Crystal  Case  Method  Smallest bond length r(C–C) in the defect center [Å]
3C-SiC  complex formed by a C antisite on the Si site and a missing Si atom, 3C structure, net charge -1, Cs-symmetric geometry  PBEsol at r2SCAN's lattice  1.562